Calculated properties

Compound  Case  Method  Remark  a_iso(⁶⁷Zn) [MHz]  Zinc-67 principal hyperfine parameter A of smallest magnitude [MHz]  Intermediate-magnitude principal value of the ⁶⁷Zn hyperfine tensor [MHz]  ⁶⁷Zn hyperfine principal value (largest in magnitude) [MHz]
amorphous In-Zn oxide (In:Zn = 1:2)  Zn atom (neighbours O at 1.92, 1.94 and 1.97 Å; nearest metal Zn at 2.75 Å; 1.89 Å from the defect) at an O vacancy with one H 2.7 Å away (charge 0; as H on metal; the missing O was bonded to 1 In and 3 Zn; the metals nearest to the vacant site are Zn at 1.8 Å, Zn at 1.9 Å, Zn at 1.9 Å, In at 2.6 Å and In at 2.9 Å)  r2SCAN  not checked against measurements; a learned potential made the glass; it may ionize in a larger cell; the isotropic part lacks core polarization; this form is never the stable one in HSE06  116  106  108  133
am-InGaZnO4  Zn atom (neighbours O at 1.94, 1.98, 2.14 and 2.19 Å; nearest metal Ga at 2.70 Å; 6.2 Å from the defect) at an O vacancy holding one H (charge 0; as H on metal; the missing O was bonded to 1 In, 2 Ga and 1 Zn; nearest metals Ga at 1.8 Å, Zn at 2.1 Å, In at 2.3 Å, Ga at 2.4 Å and In at 3.3 Å)  r2SCAN  not checked against measurements; a learned potential made the glass; it may ionize in a larger cell; the isotropic part lacks core polarization; this form is never the stable one in HSE06  141  134  137  154
a-In-Zn-O (cation ratio In:Zn = 1:3)  Zn atom (neighbours O at 1.88, 1.90 and 1.96 Å; nearest metal Zn at 2.58 Å; 2.14 Å from the defect) with the most spin in its sphere at an O vacancy holding one H (charge 0; as H on metal; the missing O was bonded to 1 In and 3 Zn; nearest metals Zn at 1.6 Å, In at 2.1 Å, Zn at 2.1 Å, Zn at 2.1 Å and Zn at 3.1 Å)  HSE06 on r2SCAN geometries  not checked against measurements; a learned potential made the glass; it may ionize in a larger cell; the isotropic part lacks core polarization; this form is never the stable one in HSE06  147  135  138  166
amorphous In-Ga-Zn oxide (In:Ga:Zn = 1:1:4)  Zn atom (neighbours O at 1.93, 1.96 and 2.01 Å; H at 1.75 Å; nearest metal Ga at 2.94 Å; 1.75 Å from the defect) at an O vacancy holding one H (charge 0; as H on metal; the missing O was bonded to 1 Ga and 2 Zn; nearest metals Ga at 1.9 Å, Zn at 2.0 Å, Zn at 2.3 Å, In at 2.8 Å and Zn at 3.5 Å)  r2SCAN  not checked against measurements; a learned potential made the glass; it may ionize in a larger cell; the isotropic part lacks core polarization; this form is never the stable one in HSE06  8.3  7.3  7.9  9.8
a-Ga-Zn-O (cation ratio Ga:Zn = 1:5)  Zn atom (neighbours O at 1.92, 1.96, 1.99 and 2.10 Å; nearest metal Zn at 2.77 Å; 4.54 Å from the defect) at an O vacancy with one H 3.4 Å away (charge 0; as H on metal; the missing O was bonded to 1 Ga and 3 Zn; the metals nearest to the vacant site are Ga at 1.6 Å, Zn at 1.9 Å, Zn at 2.4 Å, Zn at 2.5 Å and Zn at 3.3 Å)  HSE06 on r2SCAN geometries  not checked against measurements; a learned potential made the glass; the structure isn't a minimum in HSE06; the isotropic part lacks core polarization; this form is never the stable one in HSE06  8.3  7.4  7.6  9.9
a-Ga-Zn-O (cation ratio Ga:Zn = 5:1)  Zn atom (neighbours O at 1.91, 2.00 and 2.12 Å; H at 1.73 Å; nearest metal Ga at 3.24 Å; 1.73 Å from the defect) at an O vacancy holding one H (charge 0; as H on metal; the missing O was bonded to 2 Ga and 1 Zn; nearest metals Ga at 1.6 Å, Ga at 1.9 Å, Zn at 2.3 Å, Ga at 3.0 Å and Ga at 3.3 Å)  LAK on r2SCAN geometries  not checked against measurements; a learned potential made the glass; the isotropic part lacks core polarization; this form is never the stable one in HSE06  106  98.0  101  119
a-In-Zn-O (cation ratio In:Zn = 2:1)  Zn atom (neighbours O at 1.87, 1.94 and 2.00 Å; nearest metal In at 2.96 Å; 2.36 Å from the defect) at an O vacancy with one H 2.7 Å away (charge 0; as H on metal; the missing O was bonded to 3 In; the metals nearest to the vacant site are In at 1.7 Å, Zn at 2.4 Å, In at 2.5 Å, Zn at 2.5 Å and Zn at 3.2 Å)  LAK on r2SCAN geometries  not checked against measurements; a learned potential made the glass; the structure isn't a minimum in HSE06; it may ionize in a larger cell; the isotropic part lacks core polarization; this form is never the stable one in HSE06  -19.3  -12.0  -20.3  -25.5